Task: estimate the DD-RSH-CAM result for the point defect Nb_Al in gallium aluminum phosphide (Ga₃AlP₄) (space group No. 215) (an ordered alloy).
Answer: shortest Nb–P separation, defect charge -1 2.44 angstrom and Nb displacement from the ideal lattice site, charge state -1 0.14 angstrom

Task: estimate the HSE06 ΔSCF result for a Hf atom (bonded to 5 O at 1.95 to 2.50 Å and 1 N at 2.22 Å; bonded to the added N; 1.0 Å into the amorphous HfO2 from the interface) at an O vacancy with added NH (charge +5; spin moment 1 μB; 1.3 Å into the amorphous In2O3 from the interface) in a stack of a-HfO₂ on a-In₂O₃ (remark: atoms' shifts narrowly missed their lab check; one small model of the interface; the mean of any spin-split line; includes a wider rearrangement of the stack; atoms move off their sites; the passivant doesn't stay bonded at the defect; the frozen core made Hf's shifts 21% too large in test molecules).
Answer: Hf 4f binding energy shift with respect to the same atom without the defect 1.15 eV

Q: What does ωB97M-V//r2SCAN+rVV10 give for the ligand transfer F* + Zn(C2H5)2 → C2H5* + ZnF(C2H5), which hands C2H5 to the added Zr atom (originally bonded to 6 F) on β-ZrF₄(100) slab with one ZrF₄ unit added (1.54 nm² cell) (remark: r2SCAN+rVV10 missed its lab check on barriers; a lower path may exist)?
A: The ΔE‡ relative to the adsorbed state is 0.16 eV, the E_TS − E_separated reactants is -0.55 eV and the backward barrier from the adsorbed product state is 0.17 eV.

Q: What does transition-state theory with Eckart tunneling on ωB97M-V//ωB97X-D3(BJ) give for the gas-phase abstraction Ru(MeCp)2 + O → Ru(cyclo[C(CH2)CHCHCHCH])(MeCp) + OH (remark: not checked against measurements; a lower saddle may exist)?
A: The log10 of the high-pressure-limit rate constant (cm³ molecule⁻¹ s⁻¹) at 100 °C is -12.8, the log10 of the high-pressure-limit rate constant (cm³ molecule⁻¹ s⁻¹) at 200 °C is -12.6, the log10 of the high-pressure-limit rate constant (cm³ molecule⁻¹ s⁻¹) at 300 °C is -12.5 and the log10 of the high-pressure-limit rate constant (cm³ molecule⁻¹ s⁻¹) at 400 °C is -12.3.

Q: What does r2SCAN meta-GGA give for Ag interstitial in a-Ta₂O₅ (mean over cells' lowest sites) (remark: not checked against measurements; a learned potential made the glass)?
A: The (+2/+1) CTL above the VBM is 0.57 eV.

Task: estimate the r2SCAN ΔSCF on r2SCAN+rVV10 geometries result for a C atom (bonded to 3 C and N; C-C 1.53 Å, C-N 1.56 Å) of intact adsorbed SiH2(NHtBu)2 on pristine (0001) facet of β-phase Si₃N₄ (coverage 0.67 per nm²) (remark: its lab check passed, but had no case like this; the surface is metastable, as it has a lower form; partly dissociated, with a bond stretched by over 18%; at best metastable, as a reacted form is lower).
Answer: C 1s BE (vs. E_vac of the adsorbate-free surface, one-point calibration to experiment) 292.10 eV

Q: What does LAK on r2SCAN geometries give for an O atom (bonded to 1 In and 3 Zn at 1.96 to 2.24 Å) in a-InZnO (In:Zn = 1:5) (defect-free, quenched sample 6) (remark: such values missed their lab check; a learned potential made the glass)?
A: The C_Q(¹⁷O) is 3.32 MHz.

Q: What does rev-vdW-DF2 give for the reaction Ir(EtCp)(chd)* → Ir(chd)* + (EtCp)* on Ir(211) (chd: 1,3-cyclohexadiene) (remark: this method missed its lab check; an adsorbate's ring lies on the surface, and has nearly left its metal)?
A: The reaction barrier measured from the adsorbed reactant is 0.11 eV.

Task: estimate the ωB97M-V/SMD//B3LYP-D4 result for the aqueous In(NH₂)₂(NH₃)-NHIn(NH₂)₂(NH₃) + HF₂⁻ reaction (In–N cleavage, InN cluster model) (3 further explicit waters, etchant at 1 mol/L, a path on which the metal first binds the new group) (remark: this method missed its lab check; includes the metal's uptake of water; the metal may hold too few waters; forms with a further bridge, which can be much lower, were left out).
Answer: ΔG of the reactant complex vs. separated reactants (25 °C) -183.2 kJ/mol, free energy of the In–F bond-forming transition state TS1 relative to the isolated reactants at 25 °C -169.1 kJ/mol, G(intermediate) − G(separated reactants) at 25 °C (bond intact, new non-aqua ligand on the metal) -191.1 kJ/mol, G_rel(TS2) at 25 °C (In–N bond rupture, isolated reactants = 0) -138.8 kJ/mol and Gibbs energy ΔG of the post-reactive complex relative to the reactants at infinite separation (25 °C) -171.6 kJ/mol

Q: What does HSE06 hybrid DFT give for the (F_O + Al_Si) complex in zircon (ZrSiO₄) (charge -1, spin 1/2, about Cs symmetry, nucleus: Al with 3 O at 1.70 to 1.71 Å and 1 F at 1.74 Å, part of the defect, 3.86 Å from the atom with the most spin) (remark: the isotropic part lacks core polarization)?
A: The smallest-magnitude principal component of A(²⁷Al) is -0.15 MHz, the ²⁷Al principal hyperfine constant A_ii (middle in magnitude) is -0.48 MHz and the principal ²⁷Al hyperfine coupling of largest magnitude is 0.50 MHz.

Q: What does r2SCAN on HSE06 geometries give for the point defect Au_Ga in monoclinic gallium(III) oxide (charge +1, spin 1/2, on the Ga site with 6 O at a mean 2.00 Å, about C1 symmetry, nucleus: O with 3 Ga at 1.87 to 2.05 Å and 1 Au at 2.25 Å, 2.25 Å from the atom with the most spin)?
A: The electric quadrupole interaction constant eQV_zz/h of O-17 is -1.90 MHz and the Voronoi spin population of the atom is 0.195 electrons.

Task: estimate the transition-state theory on RPBE//r2SCAN+rVV10 result for the etch step (*O)3Si(OH) + HF(g) + H2O(g) → (*O)3SiF + H2O(g) + H2O(g) (HF replacing OH, with H2O as the proton's relay) on amorphous SiO₂ surface with OSiMe3 and OH coverages of 2.1 and 2.1 nm⁻², respectively (at the Si that starts bonded to O at 1.60, O at 1.61, O at 1.62 and O at 1.65 Å, whose 1.62 Å bond breaks, 1.45 nm² cell) (remark: r2SCAN+rVV10 missed its lab check on barriers; one patch of a glass that a learned potential made; one site of one small amorphous model).
Answer: log10 of the rate constant in s⁻¹ for passage from the adsorbed state through the TS at 25 °C -13.6, log10 of the rate constant in s⁻¹ for passage from the adsorbed state through the TS at 250 °C -3.0 and log10 of the rate constant in s⁻¹ for passage from the adsorbed state through the TS at 600 °C 2.6

Q: What does HSE06 hybrid DFT give for the (Hᵢ + v_P) complex in zinc blende gallium(III) phosphide (space group No. 216) (charge +1, spin 1/2, about Cs symmetry, nucleus: H with 1 Ga at 1.60 Å, part of the defect, 2.79 Å from the atom with the most spin) (remark: this charge is never the stable one)?
A: The isotropic component of the ¹H hyperfine tensor is 37.1 MHz, the T(¹H) (A∥ = A_iso + 2T) is 5.91 MHz, the Voronoi spin population of the atom is 0.113 electrons, the site-projected net spin of s character (PAW sphere) is 0.010 electrons and the PAW-sphere p spin population of the atom is 0.002 electrons.

Task: estimate the r2SCAN+rVV10 result for the etch step (*Si)2(*SiBr)SiBr + Cl2(g) → (*Si)2SiBrCl + *SiBrCl (Cl2 breaking the Si-Si dimer bond) on (100) silicon with a 2×1 dimer reconstruction and every dimer atom singly Br-terminated (1.18 nm² cell).
Answer: ΔZPE‡ (relative to the adsorbed state) -0.01 eV, zero-point correction to the barrier measured from the separated reactants 0.00 eV, zero-point contribution to the adsorption energy of the reactant 0.01 eV and zero-point energy correction to the reaction energy relative to the separated reactants 0.04 eV

Q: What does HSE06 on r2SCAN geometries give for a 3C-SiC crystal (F-43m) with 1.5×10²¹ vanadium atoms per cubic centimeter incorporated on 3.12% of its carbon sites (periodic array of neutral dopants, at the undoped r2SCAN lattice, site symmetry 3m, no spin-orbit coupling) (remark: not checked against measurements; the valence band edge is ill-defined)?
A: The ε̄_d(min) − E_V of the V d level in the conduction band, minority spin is 4.09 eV, the bottom of the minority-spin V d level in the conduction band above the valence band edge is 3.96 eV, the highest energy of the minority-spin V d-like states in the conduction band above the top of the valence band is 4.20 eV, the occupancy of the minority-spin V d level in the conduction band is 0.0 % and the fraction of the minority-spin V d conduction-band state localized on V is 42 %.

Task: estimate the PBEsol on HSE06 geometries result for the point defect Au_Mg in magnesia (space group No. 225) (charge +2, spin 1/2, about D4h symmetry, nucleus: Mg with 6 O at 2.05 to 2.18 Å, 3.04 Å from the atom with the most spin, mean of 8 alike) (remark: the isotropic part lacks core polarization).
Answer: ²⁵Mg isotropic hyperfine coupling constant 0.71 MHz and ²⁵Mg axial hyperfine parameter b (A∥ = a + 2b) -0.10 MHz